We ran r2SCAN+rVV10 on one HF molecule in vitreous SiO2 (most stable site in a single supercell, center 2.49 Å from the nearest unperturbed host atom, shortest guest–host distance d(H–O) = 1.60 Å, static) (remark: a learned potential made the glass) and found that its atoms-in-molecules (AIM) net molecular charge is -0.04 e, its length of the intramolecular bond (r_intra) is 0.958 Å, its largest single-atom displacement of the glass network is 0.12 Å and its glass strain energy is 0.10 eV. When the reaction AlH3Cl* → AlH2Cl* + H* on Al-terminated Al3Ta(110) is calculated with harmonic transition-state theory on RPBE//rev-vdW-DF2, the lg(k_fwd/s⁻¹) at 200 °C is 12.1, the lg(k_fwd/s⁻¹) at 300 °C is 12.3, the lg(k_fwd/s⁻¹) at 400 °C is 12.5 and the log10 of the reverse rate constant in s⁻¹ at 300 °C, per site at unit coverages is 12.1. When the gas-phase dissociation Fe(chd)(CO)2⁺ → Fe(CO)2 + chd⁺ (chd: 1,3-cyclohexadiene) is calculated with ωB97M-V//ωB97X-D3(BJ) (remark: not checked against measurements), the dissociation energy at 0 K is 3.58 eV. When the dissociation step *CH2C → *CH2 + *C on the (100) facet of HfN terminated by both Hf and N is calculated with optB88-vdW//rev-vdW-DF2 (remark: the same calculation in rev-vdW-DF2 missed its lab check; the program warned about an electronic state; the barrier may be too low, as DFT didn't follow the whole path), the reaction barrier measured from the adsorbed reactant is 1.58 eV. We ran transition-state theory on r2SCAN+rVV10 on the reaction MoHOBr2* + H2 → MoH2Br2(OH)* on Si(100)-(2×1), with one H on each dimer atom, carrying the product of MoO2Br2 → MoOBr2(H)* + O* (with what it took from the surface in brackets) (10 Pa gas pressure, 1.18 nm² cell) (remark: not checked against measurements; a higher saddle may lie on the way; with estimated vibrations) and found that its log10(A / s⁻¹) for the reaction from the adsorbed state at 250 °C is 9.7 and its log10 of the forward rate constant from the adsorbed state (s⁻¹) at 250 °C is -3.7. When an isolated slab with 5 metal-atom layers built from bulk P21/c HfO2 in the (111) orientation (F substituted for O at 2 F per O, 1 O replaced per 49 Å² on each face) is calculated with r2SCAN+rVV10 (remark: not checked against measurements; the k-mesh can miss a band edge), the E_vac − E_CBM(bulk) averaged over both faces is 3.48 eV. We ran RPBE//rev-vdW-DF2 on the Mo(110) surface reaction step N(CH3)2(s) + CH3OH(s) → HN(CH3)2(s) + CH3O(s), with (s) denoting an adsorbed surface species (remark: not checked against measurements) and found that its reaction energy relative to isolated adsorbed species, without coadsorbate interactions is -0.81 eV. We ran PBE0-D3(BJ)//ωB97X-D3(BJ) on the gas-phase dissociative ionization e⁻ + RuCp(allyl) → Ru(allyl)⁺ + Cp + 2 e⁻ (remark: not checked against measurements) and found that its thermochemical threshold Eth(0 K) is 10.77 eV. We ran r2SCAN on V,N-codoped polar orthorhombic HfO2 (Pca2₁) with V on 6.25% of cation sites and N on 3.12% of anion sites (zero stress, single Hf30V2O62N2 SQS, homogeneous polarization switching via the tetragonal phase) (remark: the same calculation in r2SCAN+rVV10 missed its lab check; real films switch at far lower fields) and found that its forward intrinsic coercive field (maximum-slope estimate from the switching path) is 11.9 MV/cm and its intrinsic coercive field for backward switching, from the steepest slope of the energy path is 20.8 MV/cm. When Ni interstitial migration in 4H-silicon carbide in P6_3mc (path: the lowest for long-range travel within one plane, charge 0) is calculated with PBEsol (remark: not checked against measurements), the lowest principal value of the elastic dipole difference, saddle point minus orientation-averaged ground state (positive = expansive) is -0.3 eV, the middle principal value of the elastic dipole difference between the transition state and the orientational average of the ground state, positive for expansion is 7.4 eV and the maximum eigenvalue of the elastic dipole difference P_saddle − ⟨Pgs⟩, with ⟨ ⟩ the average over orientations (positive = expansive) is 12.4 eV. We ran harmonic transition-state theory on RPBE//rev-vdW-DF2 on the reaction Si2Cl6* → 2 SiCl3* on Ni-terminated δ-Ni2Si(100) (axes b < a < c) (remark: only an estimate, as no saddle converged) and found that its log10 of the reverse rate constant in s⁻¹ at 300 °C, per site at unit coverages is -8.6 and its log10 of the reaction probability per gas-surface collision at 300 °C is -12.3. We ran LAK on CaPt2Ge2 in P4/nmm (r2SCAN structure) and found that its ρ₀λ product along a (constant mean free path approximation) is 9.81 ×10⁻¹⁶ Ω m², its product of bulk resistivity and electron mean free path for current along c, with constant mean free path is 93.5 ×10⁻¹⁶ Ω m² and its ρλ (constant λ, from direction-averaged σ) is 14.0 ×10⁻¹⁶ Ω m². When Al,F-codoped polar orthorhombic ZrO2 (Pca2₁) with Al on 3.12% of cation sites and F on 1.56% of anion sites (at zero stress, single quasirandom Zr31AlO63F supercell without domain walls, tensor axes: 1 long axis, 3 along P (P = 0 in fluorite)) is calculated with PBEsol (remark: not checked against measurements), the C11 is 342 GPa, the C22 is 369 GPa, the C33 is 363 GPa, the C23 is 125 GPa, the C13 is 104 GPa and the C12 is 135 GPa. When gaseous BMe2(dmp) (dmp: 3-dimethylaminopropyl) is calculated with PBE0-D3(BJ), the closest B-C separation between the central atom and its ligands is 1.620 Å, the longest boron-carbon distance from centre to ligand is 1.636 Å, the interatomic distance between the central boron atom and the nitrogen atom of the ligand is 1.704 Å, the intrinsic atomic orbital charge on the central B is 0.17 e and the QTAIM atomic charge q(B) at the central atom is 1.94 e. We ran transition-state theory on optB88-vdW//r2SCAN+rVV10 on bis(ethylcyclopentadienyl)ruthenium adsorbed on a full inhibitor layer of aniline (bound by aniline → C6H6N* + ½ H2; 3.4 per nm²), less one molecule per cell, on bare WC(0001), ending in W (A = 0.88 nm² per cell) (remark: not checked against measurements; crowded by its periodic images; with estimated vibrations) and found that its Ea(molecular desorption, 250 °C) in the Arrhenius rate law is 1.42 eV, its log10 of the molecular desorption rate constant in s⁻¹ at 150 °C is 1.3, its log10 of the molecular desorption rate constant in s⁻¹ at 250 °C is 4.5 and its log10 of the molecular desorption rate constant in s⁻¹ at 350 °C is 6.7. We ran PBEsol (partly with r2SCAN force constants) + T-matrix on a substitutional O impurity at the N site (ON) in beta-silicon nitride in P6_3/m (N position 2c on the triad axis, defect with net charge -1) (remark: not checked against measurements; the defect's scattering is probably a little low; a weak resonance can come from the cell's size; this method makes the pure crystal's conductivity far too high) and found that its phonon-scattering resonance frequency f_res is 5.1 THz. When titanium substituted on the hafnium site at the 180° domain wall on (100) in ferroelectric Pca2_1 HfO2 (with the tetragonal pattern reversed and the polar layers in register, charge 0, defect at (0, 0, 0) of the non-polar parent's cell, one defect per 51 Å² of wall) is calculated with r2SCAN+rVV10, the shortest titanium bond at the most stable domain-wall position is 1.85 Å, the net atomic charge of Ti from Bader analysis, most stable site at the DW is 2.34 e, the distance from Ti to its nearest bonded neighbor in the preferred domain is 1.86 Å and the Ti Bader charge in the more stable domain is 2.36 e. We ran r2SCAN-D4//ωB97X-D3(BJ) on the gas-phase dissociative ionization e⁻ + PbI2 → PbI + I⁺ + 2 e⁻ (remark: not checked against measurements) and found that its thermochemical threshold Eth(0 K) is 12.73 eV. When an O-site vacancy (VO) in A-type lanthanum oxide (O site in a shell of 6 La, mean radius 2.73 Å, charge states +1 and 0 with net moments of 1 μB and 0 μB respectively) is calculated with r2SCAN (remark: such energies were too low in their lab check), the vertical emission energy for recombination of a conduction band electron with the defect in charge state +1 is 0.16 eV and the vertical defect-to-conduction-band transition energy, initial charge 0 is 1.33 eV. We ran r2SCAN+rVV10 on a free-standing α-Al2O3(01-12) thin film (corundum, R-3c, 8 cation layers) (Miller indices referred to a 4.8 × 4.8 × 13.0 Å cell, clean surface) (remark: the same calculation in HSE06 missed its lab check; the k-mesh can miss a band edge) and found that its ionisation potential from the bulk valence band maximum averaged over the two faces is 7.29 eV. We ran B3LYP-D4/C-PCM on the first transition state in the aqueous oxidation of the Si-Si bond of SiF2-Si on an edge of a ten-atom cage cut from silicon and capped with H, as on a (100) face (a cluster model of silicon) by peracetic acid (3 further explicit waters, etchant at 1 mol/L, multistep oxidation; at this point: Si-O forms and H transfer) and found that its distance between the central Si and the leaving Si is 2.346 Å, its abs(ν_imag) is 400 cm-1, its forming Si–O bond distance is 2.242 Å and its attack angle relative to the bond to the leaving group is 88 °. When an unsupported 1.11-nm-thick nanosheet with (0001) faces, made of molybdenum phosphide in P-6m2 (7 atomic layers, Mo-terminated on both sides, ordered H adlayer of 5.5 atoms/nm² on the top surface, T = 300 K, transport along [11-20]) is calculated with PBEsol + non-self-consistent spin-orbit coupling on rescaled r2SCAN geometries (remark: not checked against measurements), the ballistic conductance per unit width is 8.49 G₀/nm, the ballistic conductance normalised to cross-sectional area is 0.595 ×10¹⁵ S/m², the ballistic G/A as a fraction of the bulk value is 0.949, the bulk-normalized conductivity (CRTA, same τ as bulk) is 0.413 and the ballistic conductance relative to the clean film along the same crystal direction is 0.884. We ran r2SCAN+rVV10 on an antiparallel bilayer of Bi2Se3 on InSe in AbbA BaCbA stacking (anion positions in capital letters, lowest plane first, strained to remove the lattice mismatch) (remark: not checked against measurements) and found that its VB maximum position w.r.t. the vacuum above the slab (at 0.12 of the Γ→K segment) is -5.854 eV, its fraction of the VBM probability density in layer 1 from the bottom is 57 %, its fraction of the VBM probability density in layer 2 from the bottom is 43 %, its conduction band minimum at Γ relative to the top vacuum level is -4.791 eV, its fraction of the CBM state localized on layer 1 from the bottom is 8 % and its fraction of the CBM state localized on layer 2 from the bottom is 92 %. We ran PBE0-D3(BJ)//ωB97X-D3(BJ) on gaseous InBr3(thf) (name: tribromo(tetrahydrofuran)indium) (remark: not checked against measurements) and found that its vertical ionisation energy (VIE) is 9.62 eV, its adiabatic ionisation potential (AIP) is 9.09 eV, its vertical electron affinity (VEA) is 0.44 eV, its AEA is 1.63 eV and its vertical detachment energy (VDE) of the anion is 2.57 eV. We ran r2SCAN+rVV10 on wurtzite AlN with Be on 12.5% of the cation sites and Ti on 12.5% of the cation sites (stress-free, one quasi-random Al36Be6Ti6N48 cell) and found that its static relative permittivity εr normal to c at constant strain is 9.50 and its static k value along c at fixed strain is 12.89. We ran transition-state theory with Eckart tunneling on PW6B95-D3(BJ)//ωB97X-D3(BJ) on the gas-phase abstraction Ru(C6H6)(chd) + NH2 → Ru(cyclo[CH2CHCHCHCHCH])(C6H6) + NH3 (chd: 1,3-cyclohexadiene) (remark: not checked against measurements) and found that its log10 of the high-pressure-limit rate constant (cm³ molecule⁻¹ s⁻¹) at 100 °C is -14.2, its log10 of the high-pressure-limit rate constant (cm³ molecule⁻¹ s⁻¹) at 200 °C is -14.1, its log10 of the high-pressure-limit rate constant (cm³ molecule⁻¹ s⁻¹) at 300 °C is -13.9 and its log10 of the high-pressure-limit rate constant (cm³ molecule⁻¹ s⁻¹) at 400 °C is -13.8. We ran RPBE on Ag solute at the fcc Cu Σ3 (111)[1-10] STGB (coherent twin) (solute coverage of 1.51 nm⁻²) (remark: the same calculation in r2SCAN missed its lab check; the solute's site lies off the boundary plane) and found that its ΔE_seg of the lowest-energy segregation site vs. the most stable bulk Cu site (negative = favourable) is 0.00 eV. When the gas-phase reaction Ru(cymene) + Si(OH)4 → RuH(OSi(OH)3)(cymene) (second reactant: a molecular model of a silanol, in a model with no Si-H; surface modeled: silica; cymene: p-cymene) is calculated with r2SCAN-D4//ωB97X-D3(BJ) (ωB97X-V for some structures) (remark: not checked against measurements; another of the model's groups binds in the highest saddle, which may lie too low), the 298 K activation enthalpy for the singlet channel measured from the separated-reactant asymptote is -59.1 kJ mol⁻¹. We ran B2GP-PLYP-D3(BJ)//ωB97X-D3(BJ) on the dissociation of gaseous TaF3(OH) into TaF3 and OH (remark: not checked against measurements) and found that its bond dissociation energy at 0 K is 4.74 eV. When SiF2CH3 adsorbed on Si-terminated hexagonal MoSi2(10-11) is calculated with optB88-vdW//rev-vdW-DF2 (remark: the same calculation in rev-vdW-DF2 missed its lab check; some starts fell apart, so it may be short-lived), the energy of formation from CH4(g), SiH4(g), HF(g) and H2(g) is -3.00 eV. We ran scalar-relativistic LDA on the In + Tl system (two neutral atoms in free space) (vs. Ecm, classical scattering on the repulsive part of V(r), lowest state found) (remark: not checked against measurements) and found that its momentum transfer cross-section σmt at a collision energy of 100 eV is 5.82 Å², its momentum transfer cross-section σmt at a collision energy of 300 eV is 3.86 Å², its momentum transfer cross-section σmt at a collision energy of 1000 eV is 2.22 Å² and its momentum transfer cross-section σmt at a collision energy of 3000 eV is 1.25 Å². When gaseous SiMe3(nPr) (name: trimethyl(propyl)silane) is calculated with ωB97M-V without VV10//ωB97X-D3(BJ) (remark: not checked against measurements), the mean static electronic polarisability is 15.3 Å3.